Re single atom + V_Se(top) + V_Se(bottom), same column, in free-standing 1H-WSe₂ monolayer, at the highest point of the minimum-energy path through the sheet | r2SCAN+rVV10 | distance from the sheet's mid-plane 0.10 Å | Bader charge of Re -0.37 e | Hirshfeld moment of Re 0.41 μB | net spin moment 1 μB | shortest Re-W distance 2.27 Å | shortest Re-Se distance 2.82 Å
one V atom on a free-standing octahedral (1T) HfS₂ monolayer missing one S atom from the upper face and a nearest S atom from the lower face, in its adsorbed configuration | r2SCAN+rVV10 (remark: this method missed its lab check) | distance from the sheet's mid-plane 1.68 Å
individual Pb atom on free-standing graphene with a pore-6 defect (six atoms of one ring removed), its 6 edge atoms each decorated with a single H, in its adsorbed configuration | r2SCAN+rVV10 (remark: this method missed its lab check) | distance from the sheet's mid-plane 2.03 Å
one palladium atom on an unsupported, defect-free monolayer of 1H-NbS₂, in its adsorbed configuration | rev-vdW-DF2 (remark: the same calculation in r2SCAN+rVV10 missed its lab check) | distance from the sheet's mid-plane 2.80 Å
individual Pd atom on free-standing graphene with a pore-6 defect (six atoms of one ring removed), its 6 edge atoms each decorated with a single F, at the highest point of the minimum-energy path through the sheet | r2SCAN+rVV10 | distance from the sheet's mid-plane 1.31 Å | Bader charge of Pd 0.46 e | Hirshfeld moment of Pd 0.00 μB | net spin moment 0 μB | shortest Pd-C distance 1.99 Å | deformation energy of the sheet 2.99 eV
one Pb atom on free-standing monolayer h-BN with a divacancy, where it lands | r2SCAN+rVV10 (remark: this method missed its lab check) | distance from the sheet's mid-plane 1.61 Å
single Fe adatom on suspended graphene with a tetravacancy made by removing one C atom and its three neighbours, each of its 6 edge atoms terminated by one H, at the highest point of the minimum-energy path through the sheet | r2SCAN+rVV10 | distance from the sheet's mid-plane 0.54 Å | Bader charge of Fe 0.77 e | Hirshfeld moment of Fe 1.81 μB | net spin moment 2 μB | shortest Fe-H distance 1.52 Å | shortest Fe-C distance 1.83 Å
single Ru atom on free-standing 1H-MoS₂ monolayer with a double O_S substitution at one S column, in its adsorbed configuration | r2SCAN+rVV10 (remark: this method missed its lab check) | distance from the sheet's mid-plane 2.61 Å
one zirconium atom on free-standing monolayer 1H-TaS₂ with one tantalum vacancy, at the global minimum of the potential energy surface | rev-vdW-DF2 | distance from the sheet's mid-plane 0.00 Å | Bader charge of Zr 1.91 e | Hirshfeld moment of Zr 0.00 μB | net spin moment 0 μB | shortest Zr-S distance 2.55 Å | shortest Zr-Ta distance 3.41 Å
one antimony atom on free-standing monolayer 1H-MoSe₂ with one molybdenum vacancy, at the highest point of the minimum-energy path through the sheet | r2SCAN+rVV10 (remark: the top is a crossing of two electronic states) | distance from the sheet's mid-plane 1.79 Å | Bader charge of Sb 0.73 e | Hirshfeld moment of Sb 0.61 μB | net spin moment 1 μB | shortest Sb-Se distance 2.53 Å | deformation energy of the sheet 1.52 eV
one In atom on a perfect InSe monolayer without a substrate, at the highest point of the minimum-energy path through the sheet | r2SCAN+rVV10 | distance from the sheet's mid-plane 2.87 Å | Bader charge of In 0.54 e | Hirshfeld moment of In 0.07 μB | net spin moment 1 μB | shortest In-Se distance 2.60 Å | shortest In-In distance 2.87 Å
single Na atom on suspended pristine single-layer 1H-MoS₂, 2% biaxial tension applied, at the highest point of the minimum-energy path through the sheet | r2SCAN+rVV10 | distance from the sheet's mid-plane 0.00 Å | Bader charge of Na 0.79 e | Hirshfeld moment of Na 0.01 μB | net spin moment 1 μB | shortest Na-Mo distance 2.34 Å | shortest Na-S distance 2.40 Å
single Y atom on free-standing 1H-MoS₂ monolayer with a double O_S substitution at one S column, at the highest point of the minimum-energy path through the sheet | r2SCAN+rVV10 | distance from the sheet's mid-plane 0.00 Å | Bader charge of Y 1.74 e | Hirshfeld moment of Y 0.13 μB | net spin moment 1 μB | shortest Y-O distance 2.10 Å | shortest Y-Mo distance 2.49 Å
single rhodium adatom on suspended monolayer PtS₂ (1T polytype) without defects, at the global minimum of the potential energy surface | r2SCAN+rVV10 | distance from the sheet's mid-plane 0.46 Å | Bader charge of Rh 0.56 e | Hirshfeld moment of Rh 0.05 μB | net spin moment 1 μB | shortest Rh-S distance 2.24 Å | shortest Rh-Pt distance 2.50 Å
one Bi atom on free-standing monolayer 1T-TiS2 with two S vacancies, one in each face and as close as they can be, at the transition state for passing through | r2SCAN+rVV10 | distance from the sheet's mid-plane 0.65 Å | Bader charge of Bi -0.11 e | Hirshfeld moment of Bi 0.01 μB | net spin moment 1.02 μB | shortest Bi-S distance 2.63 Å | shortest Bi-Ti distance 2.67 Å
one Cr atom on a free-standing 1H-WS₂ monolayer with an S tetravacancy, two adjacent sites vacant in both the top and bottom faces, in its adsorbed configuration | r2SCAN+rVV10 (remark: this method missed its lab check) | distance from the sheet's mid-plane 2.09 Å
one Ca atom on free-standing monolayer 1H-WS2 with one W vacancy, at its deepest site | r2SCAN+rVV10 | distance from the sheet's mid-plane 0.01 Å | Bader charge of Ca 1.34 e | Hirshfeld moment of Ca 0.10 μB | net spin moment 2 μB | shortest Ca-S distance 2.62 Å | shortest Ca-W distance 3.29 Å
one Cd atom on a perfect InSe monolayer without a substrate, at the highest point of the minimum-energy path through the sheet | r2SCAN+rVV10 | distance from the sheet's mid-plane 4.03 Å | Bader charge of Cd 0.64 e | Hirshfeld moment of Cd 0.00 μB | net spin moment 0 μB | shortest Cd-Se distance 2.54 Å | deformation energy of the sheet 2.81 eV
one Bi atom on free-standing monolayer h-BN with a six-atom hole (one ring), where it lands | r2SCAN+rVV10 (remark: this method missed its lab check) | distance from the sheet's mid-plane 0.04 Å
single antimony adatom on suspended monolayer PtS₂ (1T polytype) without defects, at the highest point of the minimum-energy path through the sheet | r2SCAN+rVV10 | distance from the sheet's mid-plane 0.89 Å | Bader charge of Sb 1.26 e | Hirshfeld moment of Sb 0.03 μB | net spin moment 1 μB | shortest Sb-S distance 2.30 Å | shortest Sb-Pt distance 2.44 Å
V adatom on suspended graphene with a double vacancy in which 4 of the edge carbons are substituted by O, in its adsorbed configuration | r2SCAN+rVV10 (remark: this method missed its lab check) | distance from the sheet's mid-plane 0.51 Å
one Rh atom on free-standing pristine monolayer InSe, at its deepest site | r2SCAN+rVV10 | distance from the sheet's mid-plane 0.00 Å | Bader charge of Rh -0.56 e | Hirshfeld moment of Rh 0.50 μB | net spin moment 1 μB | shortest Rh-In distance 2.73 Å | shortest Rh-Se distance 2.78 Å
one Cu atom on free-standing graphene with a single C vacancy, at 2% biaxial tension, at the transition state for passing through | r2SCAN+rVV10 | distance from the sheet's mid-plane 0.00 Å | Bader charge of Cu 0.62 e | Hirshfeld moment of Cu 0.49 μB | net spin moment 1 μB | shortest Cu-C distance 1.74 Å | deformation energy of the sheet 1.03 eV
isolated Rh atom on suspended defect-free graphene, strained 4% biaxially in tension, at the highest point of the minimum-energy path through the sheet | r2SCAN+rVV10 | distance from the sheet's mid-plane 0.14 Å | Bader charge of Rh 0.60 e | Hirshfeld moment of Rh 0.38 μB | net spin moment 1 μB | shortest Rh-C distance 1.92 Å | deformation energy of the sheet 12.12 eV